According to PBEsol, Cu3TeS3F [No. 160] has a formation energy of -0.39 eV/atom.

At the PET-MAD-S 1.6 (machine-learned potential) level, ordered Sr0.8Ba0.2S [No. 87] shows a lowest optical phonon at the zone centre (negative if imaginary) of 87.02 cm⁻¹.